- Nb$_{2}$Hf$_{4}$TiTaSi$_{8}$ [No. 65]: r²SCAN (remark: doubtful: the cell and its end members may not have kept one structure) energy relative to the composition-weighted average of TiHf$_{2}$NbSi$_{4}$ and TaHf$_{2}$NbSi$_{4}$ in their Pmmm forms -1.219 meV/atom